At the DFT-HSE06 level, a Zn-on-Ga substitution (4-fold site) in YAu$_2$Ga$_2$ (space group Cmme) (substituted fraction x = 1/12) shows a density of states within about 0.4 eV of the Fermi level of 0.365 states/eV per atom. According to MS-B86bl, a Zn-on-Ga substitution in SrMgPd$_2$Ga (space group I$\bar{4}$m2) (substituted fraction x = 1/5) has a density of states within about 0.4 eV of the Fermi level of 0.431 states/eV per atom. According to DFT-HSE06, a Cr-on-Pt substitution in fluorite-type platinum dialuminide (substituted fraction x = 1/8) has a density of states within about 0.4 eV of the Fermi level of 0.357 states/eV per atom, a spin polarisation near the Fermi level of -4.59 %, a net spin moment of the cell of 5.178 μB and a largest spin moment on one atom of 4.039 μB. According to DFT-HSE06, a W-on-vanadium substitution (site 1 of 2) in TaNbV$_2$O$_6$ (space group R3) (substituted fraction x = 1/8) has a density of states within about 0.4 eV of the Fermi level of 0.035 states/eV per atom, a spin polarisation near the Fermi level of -52.43 %, a net spin moment of the cell of 15 μB and a largest spin moment on one atom of 2.269 μB. At the r2SCAN+SOC level, a neutral Pt-on-Si antisite (3-fold site) in YPtSi2 (space group P21/m) (32-atom cell) shows a density of states within about 0.4 eV of the Fermi level of 0.319 states/eV per atom. According to DFT-HSE06, HfV$_3$In$_2$C$_2$ (space group P3m1) has a density of states within about 0.4 eV of the Fermi level of 0.429 states/eV per atom. According to DFT-HSE06, a neutral Bi-on-Ca antisite defect (9-fold site) in Ca$_5$Si$_2$Bi (space group Fmmm) (cell size N$_{atoms}$ = 32) has a density of states within about 0.4 eV of the Fermi level of 0.237 states/eV per atom. At the TASK level, a neutral vanadium-on-Mo antisite defect (site 2 of 3) in Mo$_3$VSe$_3$Te$_5$ (space group P3m1) (cell size N$_{atoms}$ = 36) shows a density of states within about 0.4 eV of the Fermi level of 0.301 states/eV per atom, a spin polarisation near the Fermi level of 4.32 %, a net spin moment of the cell of 3.602 μB and a largest spin moment on one atom of 1.667 μB.